DFT results

At the r2SCAN meta-GGA level, a W_Hf center in polar orthorhombic HfO₂ [Pca2₁, no. 29] shows an E(+1/+2) - E_VBM of 2.40 eV, an E(0/+1) - E_VBM of 2.75 eV, an E(-1/0) - E_VBM of 4.10 eV and an E(-3/-1) - E_VBM of 4.28 eV.
According to r2SCAN with HSE06 band edges, a N_O center in krieselite (Al₂F₂GeO₄) (4c lattice site at (0.25, 0.25, 0.96) in reduced coordinates) (remark: further charges may be stable) has an E(-1/0) - E_VBM of 3.36 eV and an E_CBM - E(-1/0) of 3.11 eV.
At the r2SCAN+rVV10 with HSE06 band edges level, a V_Sn center in Hg₂Rb₂SnTe₄ [C2/m, no. 12] (remark: further charges may be stable) shows an E(-2/-1) - E_VBM of 0.09 eV and an E_CBM - E(-2/-1) of 0.66 eV.
According to HSE06 hybrid DFT, an O_Sb center in Li₃Sb₂Sm [P3̄m1, no. 164] (remark: 4f levels left out) has an E(0/+1) - E_VBM of 0.07 eV and an E_CBM - E(0/+1) of 0.00 eV.
At the r2SCAN with HSE06 band edges level, a F_S center in Ag₂Ga₂SSe₃ [C2, no. 5] shows an E(-1/+1) - E_VBM of 1.25 eV and an E_CBM - E(-1/+1) of 0.40 eV.
According to HSE06 hybrid DFT, a Hᵢ center in O₈SnSrV₂ [C2/c, no. 15] has an E(0/+1) - E_VBM of 3.21 eV and an E_CBM - E(0/+1) of 1.65 eV.
According to r2SCAN with HSE06 band edges, Si on As's site in MgAs2 [I4122] has an E(0/+1) - E_VBM of 0.42 eV, an E_CBM - E(0/+1) of 1.07 eV, an E(-1/0) - E_VBM of 0.65 eV and an E_CBM - E(-1/0) of 0.84 eV.
At the HSE06 hybrid DFT level, Si on As's site in Zn4O(AsO4)2 [P21/c] (site 4e at 0.0 0.52 0.21) (remark: further charges may be stable) shows an E(-1/0) - E_VBM of 0.73 eV and an E_CBM - E(-1/0) of 3.07 eV.
According to r2SCAN+rVV10 with HSE06 band edges, Al on Cd's site in CdAl4Sb4S [R3m] has an E(0/+1) - E_VBM of 1.32 eV and an E_CBM - E(0/+1) of 0.02 eV.
At the HSE06 hybrid DFT level, a Br_Se center in BeCd₃Se₄ [P4̄3m, no. 215] shows an E(0/+1) - E_VBM of 2.10 eV and an E_CBM - E(0/+1) of 0.02 eV.
According to r2SCAN with HSE06 band edges, a Co_Ga center in zinc blende AsGa (remark: further charges may be stable) has an E(-1/0) - E_VBM of 0.19 eV and an E_CBM - E(-1/0) of 1.17 eV. Experimentally, AsGa (F-43m) has a defect level above the valence band of 0.16 eV (for Co, acceptor) and a defect level above the valence band of 560 meV (for Co, acceptor, one of two levels).
At the HSE06 hybrid DFT level, a Cl_O center in BClO₇Tm₄ [P2₁/c, no. 14] (site multiplicity 4, Wyckoff letter e, coordinates 0.18 0.12 0.28) (remark: 4f levels left out) shows an E(0/+1) - E_VBM of 5.62 eV, an E_CBM - E(0/+1) of 0.91 eV, an E(-1/0) - E_VBM of 5.75 eV and an E_CBM - E(-1/0) of 0.78 eV.